Computed values

Q: What does r2SCAN give for tetragonal dicopper sulfide?
A: The electron density of states mass is 0.29 m_e, the effective density of conduction states at 300 K is 3.9e+18 per cm³, the distance to the next conduction band is 0.21 eV, the hole mass is 1.8 m_e, the hole density of states mass is 3.9 m_e and the effective density of valence states at 300 K is 2e+20 per cm³.
In the lab, Cu2S (γ) shows a hole mass of 3 m_e (optical).

Q: What does r2SCAN+rVV10 give for NaBi2US6 (R3)?
A: The electron density of states mass is 7.6 m_e, the effective density of conduction states at 300 K is 5.2e+20 per cm³, the distance to the next conduction band of its spin is 0.01 eV, the distance to the conduction bottom of the other spin is 0.36 eV, the hole density of states mass is 16 m_e and the effective density of valence states at 300 K is 1.6e+21 per cm³.

Task: estimate the r2SCAN result for InLaO6Te (P-31c, no. 163).
Answer: electron density of states mass 0.51 m_e, effective density of conduction states at 300 K 9e+18 per cm³, distance to the next conduction band 0.71 eV, hole mass 5.0 m_e, hole density of states mass 9.5 m_e and effective density of valence states at 300 K 7.3e+20 per cm³

Task: estimate the r2SCAN+rVV10 result for magnesium thiochromite (P-3m1, no. 164).
Answer: electron density of states mass 4.6 m_e, effective density of conduction states at 300 K 2.5e+20 per cm³, distance to the next conduction band of its spin 0.00 eV, distance to the conduction bottom of the other spin 0.45 eV, hole mass 1.8 m_e and hole density of states mass 3.3 m_e